Calculated properties

Crystal; Symmetry; Functional; Relative energy of the rutile form [meV per atom]
PdIn2; Fm-3m; r2SCAN; 180
PdGa2; Fm-3m; r2SCAN; 189
fluorite-type AuGa2; -; r2SCAN; 172